Calculated properties

| crystal | symmetry | method | remark | ΔE$_{f}$ [eV/atom] |
|---|---|---|---|---|
| RhCuAg7 | Imm2 | r2SCAN | - | 0.1 |
| Ag$_{4}$Cu$_{4}$Rh | I4/mmm, no. 139 | HSE06 | - | 0.1 |
| NiCoB | Fdd2, no. 43 | r2SCAN | doubtful: it includes the strain energy of another functional's geometry | -0.1 |
| Li2PbSnS2Se2 | P2 | vdW-DF3-opt1 | doubtful: it includes the strain energy of another functional's geometry | -0.8 |
| Zr$_{4}$SiC$_{2}$ | Cmcm, no. 63 | vdW-DF3-opt2 | - | -0.9 |
| In$_{3}$CuAu$_{2}$Y$_{2}$Ca | Amm2, no. 38 | HSE06 | doubtful: it includes the strain energy of another functional's geometry | -0.7 |
| Zr5Ge3N | P63/mcm | r2SCAN | - | -1.2 |
| MoV$_{3}$ | Immm, no. 71 | PBEsol | - | -0.1 |
| K4AgAu3C8 | Fmmm | SevenNet-0 (machine-learned potential) | - | 0.2 |
| MoWSSe$_{3}$ | Pm, no. 6 | LDA | doubtful: it includes the strain energy of another functional's geometry | -0.8 |
| MoSnZrSe$_{6}$ | P-31c, no. 163 | SG4 | doubtful: it includes the strain energy of another functional's geometry | -0.6 |
| Pd3Pt3Ge8 | P2/m | r2SCAN | doubtful: it includes the strain energy of another functional's geometry | -0.3 |